{"compound": "Ti3FeAl3Si2", "space_group": "P-62m", "system": "V substituting for Ti, 5.56% V", "method": "r²SCAN", "density of states within about 0.4 eV of the Fermi level [states/eV per atom]": 0.706}
{"compound": "Ga1 Ge1 Mn1", "space_group": "P4/nmm, no. 129", "system": "tin substituting for manganese (Sn_{Mn}), 1/8 substitution", "method": "r²SCAN", "density of states within about 0.4 eV of the Fermi level [states/eV per atom]": 0.409, "spin polarisation near the Fermi level [%]": -20.52, "net spin moment of the cell [μB]": 22.07, "largest spin moment on one atom [μB]": 3.516}
{"compound": "Bi6 In8 Mg1", "space_group": "R-3, no. 148", "system": "antimony substituting for bismuth (Sb_{Bi}), 1/12 substitution", "method": "r²SCAN", "density of states within about 0.4 eV of the Fermi level [states/eV per atom]": 0.378}
{"compound": "Ni1 Si3 Sr1", "space_group": "I4mm, no. 107", "system": "germanium substituting for silicon (Ge_{Si}) (5-fold site), 1/27 substitution", "method": "OFR2", "density of states within about 0.4 eV of the Fermi level [states/eV per atom]": 0.327}
{"compound": "Nb3Rh", "space_group": "Pm-3n", "system": "Li substituting for Rh, 1 in 8", "method": "HSEsol", "density of states within about 0.4 eV of the Fermi level [states/eV per atom]": 0.598}
{"compound": "Co1 Ru3 Sc4", "space_group": "Fmmm, no. 69", "method": "PBEsol", "density of states within about 0.4 eV of the Fermi level [states/eV per atom]": 0.846}
{"compound": "B1 Pt2", "space_group": "Fddd, no. 70", "system": "neutral hydrogen in an interstitial position (H_{i}), simulation box of 24 atoms", "method": "rev-vdW-DF2", "density of states within about 0.4 eV of the Fermi level [states/eV per atom]": 0.277}
{"compound": "Cu5O8", "space_group": "F-43m", "method": "WC", "density of states within about 0.4 eV of the Fermi level [states/eV per atom]": 0.765, "spin polarisation near the Fermi level [%]": 43.56, "largest spin moment on one atom [μB]": 0.518}